Calculated properties

We ran HSE06+D3(BJ) on TiHf2Se3Te3 in P3m1 (remark: doubtful: the average over energy may be far from the value at the Fermi level itself, and can even change the other way) and found that its electronic DOS in a window of about ±0.2 eV centered on the Fermi energy is 0.153 states/eV per atom.

We ran r2SCAN meta-GGA on TaZr5 in P-62m and found that its electronic DOS in a window of about ±0.2 eV centered on the Fermi energy is 1.227 states/eV per atom.

When L12 TiIr3 in Pm-3m (at 2 GPa) is calculated with r2SCAN meta-GGA, the electronic DOS in a window of about ±0.2 eV centered on the Fermi energy is 0.650 states/eV per atom and the Fermi-surface average of v_F is 4.924 10⁵ m/s.

We ran HLE17 on Al2In3N4Sb in R3m (at 3 GPa) and found that its electronic DOS in a window of about ±0.2 eV centered on the Fermi energy is 0.093 states/eV per atom.

We ran MS2 on MoTiN2 in R-3m and found that its electronic DOS in a window of about ±0.2 eV centered on the Fermi energy is 0.497 states/eV per atom and its Fermi-surface average of v_F is 5.370 10⁵ m/s.

When GaNiRu2Zr4 in R-3m (+1.6% uniaxial strain along [0001]) is calculated with OFR2, the electronic DOS in a window of about ±0.2 eV centered on the Fermi energy is 0.785 states/eV per atom.

When monteponite (cadmium oxide) (-1% biaxial strain in the (001) plane) is calculated with v2-sregTM, the electronic DOS in a window of about ±0.2 eV centered on the Fermi energy is 0.160 states/eV per atom and the Fermi-surface average of v_F is 2.115 10⁵ m/s.

We ran AM05 on TlSrO3 in Pm-3m and found that its electronic DOS in a window of about ±0.2 eV centered on the Fermi energy is 0.327 states/eV per atom.

When Ga4S3Se2Te in Cm is calculated with rev-vdW-DF2, the electronic DOS in a window of about ±0.2 eV centered on the Fermi energy is 0.168 states/eV per atom.

We ran LDA (VWN) on W3Ta2C2N3 in Amm2 (-4.5% biaxial strain in the (010) plane) (remark: doubtful: the k-mesh, or the interpolation on it, may be too coarse) and found that its electronic DOS in a window of about ±0.2 eV centered on the Fermi energy is 0.186 states/eV per atom.

When Pt5Ru in C2/m (at 16 GPa) is calculated with DFT-LDA, the electronic DOS in a window of about ±0.2 eV centered on the Fermi energy is 1.381 states/eV per atom.

We ran r2SCAN meta-GGA on In2Y2La2O in I4/mmm (remark: doubtful: the average over energy may be far from the value at the Fermi level itself, and can even change the other way) and found that its electronic DOS in a window of about ±0.2 eV centered on the Fermi energy is 0.520 states/eV per atom.

We ran optPBE-vdW on Al2CaSb in P4/mmm (on the lattice of CaIn2Sb) and found that its electronic DOS in a window of about ±0.2 eV centered on the Fermi energy is 0.467 states/eV per atom.

We ran DFT-LDA on TaTi5 in P-62m and found that its electronic DOS in a window of about ±0.2 eV centered on the Fermi energy is 1.569 states/eV per atom.

We ran r²SCAN+D3(BJ) on Cu2S3 in R-3m and found that its electronic DOS in a window of about ±0.2 eV centered on the Fermi energy is 0.580 states/eV per atom.

When Ti2FeCoSb2 in R3m is calculated with DFT-LDA, the electronic DOS in a window of about ±0.2 eV centered on the Fermi energy is 1.084 states/eV per atom, the spin polarisation in the vicinity of the Fermi level is -44.47 % and the largest atomic spin magnetic moment is 0.723 μB.

We ran HSE06 hybrid DFT on YNi4GaAl2 in R-3m and found that its electronic DOS in a window of about ±0.2 eV centered on the Fermi energy is 0.291 states/eV per atom, its G_H is 64.56 GPa, its Hill Young's modulus E_H is 165.0 GPa, its C11 is 236.8 GPa, its C12 is 96.57 GPa and its C13 is 75.66 GPa.

When ZrNiGe2 in P4/nmm is calculated with r2SCAN meta-GGA, the electronic DOS in a window of about ±0.2 eV centered on the Fermi energy is 0.591 states/eV per atom.

When inverse Heusler CoFe2Si is calculated with HSE06 hybrid DFT (remark: doubtful: the run may have ended in a false, metastable or unconverged electronic or spin state), the electronic DOS in a window of about ±0.2 eV centered on the Fermi energy is 0.508 states/eV per atom, the spin polarisation in the vicinity of the Fermi level is -46.76 % and the largest atomic spin magnetic moment is 3.010 μB.

We ran r2SCAN meta-GGA on Ag2Pd5Te in I4mm (+2.4% uniaxial strain along [001]) and found that its electronic DOS in a window of about ±0.2 eV centered on the Fermi energy is 0.413 states/eV per atom, its energy relative to the unstrained structure is 1.818 meV atom⁻¹ and its applied uniaxial stress (σ > 0 for tension) is 1.304 GPa.

When MnTiSb in P4/nmm is calculated with M11-L, the electronic DOS in a window of about ±0.2 eV centered on the Fermi energy is 0.471 states/eV per atom.

When InFeY in C2/m (at 8 GPa) is calculated with HSE06 hybrid DFT (remark: doubtful: it relaxed to a cell whose proportions differ from the given one's by over 8%), the electronic DOS in a window of about ±0.2 eV centered on the Fermi energy is 0.409 states/eV per atom, the spin polarisation in the vicinity of the Fermi level is 2.27 % and the largest atomic spin magnetic moment is 2.810 μB.

We ran DFT (PBEsol) on Al4Nb2Lu in I4/mmm and found that its electronic DOS in a window of about ±0.2 eV centered on the Fermi energy is 0.494 states/eV per atom, its G_H is 79.74 GPa, its Hill Young's modulus E_H is 196.2 GPa, its C11 is 209.0 GPa, its C12 is 96.28 GPa and its C13 is 70.53 GPa.

When CuAg4Co3 in P2/m (+1.5% biaxial strain in the (001) plane) is calculated with r2SCAN meta-GGA, the electronic DOS in a window of about ±0.2 eV centered on the Fermi energy is 0.519 states/eV per atom, the spin polarisation in the vicinity of the Fermi level is -50.18 % and the largest atomic spin magnetic moment is 2.048 μB.

We ran DFT (PBEsol) on Hf3GeN in Cmcm (-0.8% biaxial strain in the (100) plane) and found that its electronic DOS in a window of about ±0.2 eV centered on the Fermi energy is 0.387 states/eV per atom, its energy relative to the unstrained structure is 1.884 meV atom⁻¹ and its half-trace of the in-plane stress tensor (compression negative) is -2.161 GPa.

When Ga2Hg2Y in I4/mmm is calculated with LDA (VWN), the electronic DOS in a window of about ±0.2 eV centered on the Fermi energy is 0.249 states/eV per atom.

When Li3LuBi2 in P-3m1 is calculated with DFT-LDA, the electronic DOS in a window of about ±0.2 eV centered on the Fermi energy is 0.100 states/eV per atom.

We ran DFT (PBEsol) on TaTiNb5Pd in Immm (+2.4% uniaxial strain along [100]) and found that its electronic DOS in a window of about ±0.2 eV centered on the Fermi energy is 1.280 states/eV per atom, its energy relative to the unstrained structure is 4.086 meV atom⁻¹ and its applied uniaxial stress (σ > 0 for tension) is 3.120 GPa.

When InNi5As in P4/mmm is calculated with r2SCAN meta-GGA, the electronic DOS in a window of about ±0.2 eV centered on the Fermi energy is 0.215 states/eV per atom.

We ran r2SCAN meta-GGA on Cr4Ta5 in I4/mmm (-3% biaxial strain in the (110) plane, other dimensions held) and found that its electronic DOS in a window of about ±0.2 eV centered on the Fermi energy is 0.743 states/eV per atom and its half-trace of the in-plane stress tensor (compression negative) is -17.54 GPa.

We ran r2SCAN meta-GGA on Na2TcFCl5 in I4mm and found that its electronic DOS in a window of about ±0.2 eV centered on the Fermi energy is 0.966 states/eV per atom.

When Pd7In in I4/mmm (at 7.5 GPa) is calculated with vdW-DF-C09, the electronic DOS in a window of about ±0.2 eV centered on the Fermi energy is 1.210 states/eV per atom.